compound; system; functional; remark; result
free-standing HfO2 slab (parent phase: polar orthorhombic Pca21, orientation: (101), cation layers: 8); polar axis ∥ c, 3 O removed and 3 NH put in instead at each surface of a 36 Å² cell; r2SCAN+rVV10; "not checked against measurements; it may have no barrier to the lower form; only metastable"; "mean M–(μ_3-O) bond distance on the face with positive bound charge 2.11 Å; mean net Bader charge of O coordinated to 3 metal atoms at the positive polar face -1.35 e"
T-phase (P42/nmc) Hf0.5Zr0.5O2 (112) film with 8 layers of metal ions and vacuum on both sides; 1 H2O adsorbed on each side of the slab per 37 Å² cell, Hf and Zr on alternating planes, indexed to a 3.6 × 3.6 × 5.2 Å bulk cell; r2SCAN+rVV10; "not checked against measurements; it may have no barrier to the lower form; sensitive to the arrangement of H; only metastable"; "mean bond length of oxygen with 3 cation neighbours on the face of lower vacuum level E_vac 2.10 Å; mean Bader charge on O atoms coordinated by 3 cations on the lower-vacuum-level face -1.31 e; average bond length of OH bonded to 1 cation on the surface with the lower vacuum level 1.95 Å; average OH Bader charge on the termination with the lower vacuum level (species bound to 1 cation) -0.63 e"
a free-standing (110) film of 8 cation layers cut from polar orthorhombic (Pca21) ZrO2; polar axis c, with 1 × (O added as a peroxide) on each face per 37 Å² cell; r2SCAN+rVV10; not checked against measurements; "mean d(M–O_3c) at the surface 2.14 Å; average net atomic charge (Bader) of surface oxygen with 3 cation neighbors -1.31 e; mean bond length of peroxide O bound to 2 cations (at the surface) 2.23 Å; mean Bader charge of peroxide O bound to 2 cations (at the surface) -0.69 e"